First-principles data

crystal  symmetry  system  theory  remark  result
InGaAs (43.75% In)–In0.4375Al0.4375Ga0.125As heterointerface, strained to In0.375Al0.625As (001)  -  -  HSE06 with spin–orbit coupling  -  electron barrier from the first layer into the second 0.423 eV; hole barrier from the first layer into the second 0.228 eV; calculated first layer's gap 0.719 eV; calculated second layer's gap 1.37 eV
magnesium(0001) [P63/mmc] on LaMg2(111) [Fd-3m]  -  -  r2SCAN+rVV10  -  work of separation 1.53 J/m²; shortest distance across 3.08 Å; contact potential 0.766 eV
tantalum(110) [Im-3m] on Ir2Si(001) [Pnma]  -  -  r2SCAN+rVV10  -  work of separation 5.41 J/m²; shortest distance across 2.51 Å; contact potential -0.192 eV
dihafnium silicide (101) [I4/mcm] on aluminum nitride (10-10) [P63mc]  -  -  r2SCAN+rVV10  -  shortest distance across 2.11 Å; interface dipole 0.146 eV
lithium chloride (100) [Fm-3m] on potassium trisulfide (010) [Cmc21]  -  -  r2SCAN+rVV10  -  work of separation 0.400 J/m²; shortest distance across 2.50 Å; interface dipole 1.09 eV
aluminum nitride (0001)A [P63mc] on tungsten disulfide (0001) [P63/mmc]  -  -  r2SCAN+rVV10  -  work of separation 0.725 J/m²; shortest distance across 2.57 Å; interface dipole 0.242 eV
calcium monosilicide/Cd2SeTe(110) Schottky junction  -  -  r2SCAN with HSE06 band edges  this method failed a lab check: a barrier's change between two contacts on one III–V crystal; this method failed a lab check: a barrier's change between two nitrides or other such compounds on Si or Ge  electron barrier -0.613 eV; hole barrier 1.71 eV
barium/silicon(111) Schottky junction  -  -  r2SCAN with HSE06 band edges  -  electron barrier 0.375 eV; hole barrier 0.744 eV
In0.375Ga0.625As0.875Sb0.125–Al0.5625Ga0.4375As0.4375Sb0.5625 heterointerface, strained to InP (001)  -  -  HSE06 with spin–orbit coupling  -  electron barrier from the first layer into the second 0.988 eV; hole barrier from the first layer into the second -0.0403 eV; calculated first layer's gap 0.502 eV; calculated second layer's gap 1.45 eV
P63mc ZnO(11-20) on R-3 ZnSnF6(01-12)  -  -  r2SCAN+rVV10 with HSE06 band edges  -  valence offset (film less substrate) 2.21 eV; conduction offset (film less substrate) -1.59 eV
GaAl5O9  P-3  partner: Ni(111)  r2SCAN meta-GGA  -  work of adhesion to Ni(111) by r2SCAN 1.26 J/m²
Fm-3m BaSe(100) on P21/m Zn3Mo2O9(001)  -  -  r2SCAN+rVV10  -  work of separation 0.703 J/m²; shortest distance across 2.39 Å; interface dipole -1.07 eV
ScHf3N4  Pm-3m  -  r2SCAN meta-GGA  -  shear modulus 184 GPa; Young's modulus 449 GPa
Ta2NiRu  Fm-3m  -  r2SCAN meta-GGA  -  net magnetic moment 0.00 μB/atom
zinc gallate (110) [Fd-3m]/gallium arsenide (110) [F-43m] heterointerface  -  -  r2SCAN+rVV10 with HSE06 band edges  -  valence offset (film less substrate) -3.28 eV; conduction offset (film less substrate) -0.165 eV
Y4C5(100) [Pbam] on cesium oxide (0001) [R-3m]  -  -  r2SCAN+rVV10  this method failed a lab check: work of separation  work of separation 0.265 J/m²
P63mc GaN(11-20) on P31c Si3N4(10-10)  -  -  r2SCAN+rVV10  -  work of separation 2.15 J/m²; shortest distance across 1.72 Å; interface dipole -2.27 eV
discandium carbide (01-11) [P-3m1] contact to silver zinc tin sulfide (103) [I-42m]  -  -  r2SCAN+rVV10 with HSE06 band edges  this method failed a lab check: a barrier's change between two metals on one substrate  electron barrier 0.103 eV; hole barrier 1.22 eV
boron nitride (0001) [P63/mmc]/indium phosphide (110) [F-43m] heterointerface  -  -  r2SCAN+rVV10 with HSE06 band edges  -  valence offset (film less substrate) -1.07 eV; conduction offset (film less substrate) 3.06 eV
LaRu2(100) [Fd-3m] on calcium oxide (100) [Fm-3m]  -  -  r2SCAN+rVV10  -  shortest distance across 2.11 Å; interface dipole 1.92 eV
potassium iodide (100) [Fm-3m] on barium telluride (100) [Fm-3m]  -  -  r2SCAN+rVV10  -  work of separation 0.489 J/m²; shortest distance across 3.48 Å; interface dipole -0.632 eV
bilayer with tin disulfide on top of bismuth telluride  -  -  HSE06 with r2SCAN's spin-orbit shift  -  calculated upper sheet's gap 2.46 eV
Ge2ON2(100) [Cmc21] on calcium hexafluoroplatinate (01-12) [R-3]  -  -  r2SCAN+rVV10  -  work of separation 1.63 J/m²; shortest distance across 1.89 Å; interface dipole 2.09 eV
cobalt disilicide (111) [Fm-3m] on scandium(III) telluride (001) [Fddd]  -  -  r2SCAN+rVV10  this method failed a lab check: work of separation  work of separation 0.867 J/m²